First-principles data

## In3Ga2AlAs6 [C2]
DFT-PBEsol results
E_f: -0.26 eV atom⁻¹

## Rh5Cu [P4/mmm]
SOGGA results
remark: doubtful: it includes the strain energy of another functional's geometry
E_f: 0.05 eV atom⁻¹

## Hf3Zr2S2Se8 [Cm]
rVV10 results
E_f: -1.37 eV atom⁻¹

## Ag2Cu3 [I4/mmm]
vdW-DF-cx results
remark: doubtful: it includes the strain energy of another functional's geometry
E_f: 0.07 eV atom⁻¹

## Al2Ga4Ag6Se9S3 [P1, no. 1]
DFT (r2SCAN) results
E_f: -0.64 eV atom⁻¹

## Os2B3 [P63/mmc]
DFT (r2SCAN) results
E_f: -0.27 eV atom⁻¹

## IrB2 [Pmmn, no. 59]
DFT-PBEsol results
E_f: -0.12 eV atom⁻¹

## Ag2Nb3Se6Te [Amm2]
DFT-PBEsol results
E_f: -0.67 eV atom⁻¹

## NbLiSe3 [R-3, no. 148]
DFT (r2SCAN) results
E_f: -0.99 eV atom⁻¹

## AlHg2CuTe4 [Pmn2_1, no. 31]
DFT-PBEsol results
E_f: -0.21 eV atom⁻¹

## Sn2Al3PdMg3 [P-62m, no. 189]
hybrid DFT (HSE06) results
E_f: -0.33 eV atom⁻¹

## V2TiBaO8 [P-3m1, no. 164]
DFT (r2SCAN) results
E_f: -2.98 eV atom⁻¹

## Al8Ir2Ge [C2/m, no. 12]
SevenNet-l3i5 (machine-learned potential) results
E_f: -0.51 eV atom⁻¹

## W3MoSi4Ge4 [Immm, no. 71]
DFT-PBEsol results
E_f: -0.25 eV atom⁻¹

## ScTiSnN [P63mc]
DFT (LDA) results
remark: doubtful: it includes the strain energy of another functional's geometry
E_f: -1.56 eV atom⁻¹

## Zr2NiAsP [P63/mmc]
r2SCAN+rVV10 results
E_f: -1.32 eV atom⁻¹

## K3NaNb4O12 [Im-3m]
DFT (r2SCAN) results
E_f: -2.80 eV atom⁻¹

## SnZr3Si [Cmmm, no. 65]
DFT (r2SCAN) results
E_f: -0.73 eV atom⁻¹

## Cd2Re5MnGe4 [Cmmm, no. 65]
DFT-PBEsol results
remark: not the ground state
E_f: 0.34 eV atom⁻¹

## HfCaO3 [R-3, no. 148]
DFT (r2SCAN) results
E_f: -3.62 eV atom⁻¹
experimental value: HfCaO3 (Pnma): formation enthalpy -3.755 eV/atom (298 K)

## WTiO4 [Pnc2, no. 30]
vdW-DF-cx results
remark: doubtful: it includes the strain energy of another functional's geometry
E_f: -2.62 eV atom⁻¹

## AgBO2 [C2/c]
DFT (LDA) results
remark: doubtful: it includes the strain energy of another functional's geometry
E_f: -1.68 eV atom⁻¹

## TiTeSe4O12 [P-1, no. 2]
MACE-MPA-0 (machine-learned potential) results
E_f: -1.33 eV atom⁻¹

## Mg4Ca3 [I4/mmm, no. 139]
PET-MAD-S 1.6 (machine-learned potential) results
E_f: -0.04 eV atom⁻¹